Calculated properties

* interstitial H in amorphous In-W-Zn oxide (In:W:Zn = 3:1:2), mean over samples: r2SCAN + transition-state theory (remark: a learned potential made the glass; the activation energy is too high, to judge by measurements on In-Ga-Zn oxides) log10 of the defect diffusion coefficient in cm²/s for charge state +1 at 100 °C -17.9, log10 of the defect diffusion coefficient in cm²/s for charge state +1 at 200 °C -14.6, log10 of the defect diffusion coefficient in cm²/s for charge state +1 at 300 °C -12.4, log10 of the defect diffusion coefficient in cm²/s for charge state +1 at 400 °C -10.8
* one adsorbed V atom on an Al(111) substrate: r2SCAN+rVV10 (remark: this method missed its lab check on metal adatoms) energy change on adsorbing an isolated atom on the surface (negative if bound) -2.748 eV
* niobium carbide (space group Fm3̄m), Os at the Nb position, rich limits set by the pure elements or spontaneous vacancies, ignoring other compounds: optB86b-vdW on r2SCAN geometries (remark: not checked against measurements) solution energy of Os under Nb-rich conditions, relative to bulk Os 2.57 eV, solution energy of Os under C-rich conditions, relative to bulk Os 2.45 eV
* HZO (space group Pc), Sc–La complex (Sc_Hf–La_Zr), polar orthorhombic phase, Hf and Zr in alternate (001) planes, charge 0: DFT (r2SCAN) (remark: such values missed their lab check) initial-state chemical shift of the oxygen 1s binding energy for one atom 3.0 Å from the centre of the defect, referenced to the perfect lattice -0.15 eV, initial-state chemical shift of the oxygen 1s binding energy for one atom 3.2 Å from the centre of the defect, referenced to the perfect lattice -0.36 eV, initial-state O 1s core-level binding-energy shift relative to the perfect crystal (single atom 3.6 Å from the defect center, lower value of the 2 inequivalent sites at that distance) -0.29 eV, initial-state O 1s core-level shift (CLS, binding-energy scale) from pristine bulk for one atom in the shell 3.6 Å from the defect center, higher in value of the shell's 2 site classes 0.42 eV, initial-state chemical shift of the oxygen 1s binding energy for one atom 3.7 Å from the centre of the defect, referenced to the perfect lattice 0.01 eV, initial-state chemical shift of the oxygen 1s binding energy for one atom 3.8 Å from the centre of the defect, referenced to the perfect lattice -0.14 eV
* interstitial H in amorphous In-Ga-Sn oxide (In:Ga:Sn = 4:1:1), charge -1, as a hydroxyl whose O is bonded to Sn at 2.07 Å, Sn at 2.11 Å, with the next O 2.38 Å from H: DFT (r2SCAN) (remark: a learned potential made the glass; this method's wavenumbers just missed their lab check) harmonic ν(O-H) 3582 1/cm, bond length d(O-H) 0.975 angstrom, Bader charge on H 0.62 e
* gas-phase protolysis TiH2CpCl + H2 → TiH3Cp + HCl: ωB97X-D3(BJ) reaction entropy ΔS_r (298 K, 1 bar) 33.2 J/(mol K), ΣZPE(products) − ΣZPE(reactants) 1.0 kJ/mol
* pristine platinum (111) substrate, surface Pt atom (bonded to H and 9 Pt; 0.2 Å above the adsorbate-free surface's top heavy atom) beside reacted HCl (split into Cl (on Pt) and H (on Pt)), coverage 0.94 per nm²: RPBE ΔSCF on r2SCAN+rVV10 geometries (remark: other products may be lower) BE(Pt 4f7/2) relative to the Fermi edge with single-line experimental calibration 71.57 eV, ΔBE(Pt 4f7/2) vs. the substrate peak 0.51 eV
* one Br atom on a suspended h-BN monolayer with a B-centred tetravacancy (the B and its three nearest neighbours removed), where it lands: r2SCAN+rVV10 (remark: within the noise) harmonic wavenumber ν̃ of the 2nd highest guest mode (rigid membrane) 89 1/cm, 3rd highest harmonic vibrational frequency of the guest (sheet fixed) 68 1/cm
* CH₃CCH₂N(CH₃)CH₃ surface species on a Ni₂Al₃(101̄1) slab with aluminum termination: r2SCAN+rVV10//rev-vdW-DF2 (remark: the same calculation in rev-vdW-DF2 missed its lab check) formation energy relative to CH₄(g), NH₃(g) and H₂(g) 3.57 eV
* amorphous In-Ga-O with In:Ga = 1:5, In atom (neighbours O at 2.03, 2.13, 2.21, 2.24, 2.36 and 2.43 Å; nearest metal Ga at 3.07 Å), defect-free, quenched sample 8: r2SCAN ΔSCF (remark: not checked against measurements; a learned potential made the glass) ΔE_B(In 3d) with respect to the pristine-film In average 0.27 eV
* amorphous In-Ga-Zn oxide (In:Ga:Zn = 1:4:1), O atom (bonded to 2 Ga and 1 Zn; 3.06 Å from the defect) at an O vacancy (charge +2; the missing O was bonded to 1 In, 1 Ga and 1 Zn; nearest metals Zn at 2.2 Å, In at 2.4 Å, Ga at 2.7 Å, Ga at 3.2 Å and Ga at 3.8 Å): LAK on r2SCAN geometries (remark: such values missed their lab check; a learned potential made the glass) electric quadrupole coupling constant C_Q of the O-17 nucleus 5.92 MHz
* amorphous In-Ga-Zn oxide (In:Ga:Zn = 3:2:1), Ga atom (bonded to 4 O at 1.83 to 1.89 Å), defect-free, quenched sample 6: LAK on r2SCAN geometries (remark: such values missed their lab check; a learned potential made the glass) ⁷¹Ga quadrupole coupling C_Q (eQV_zz/h) -17.9 MHz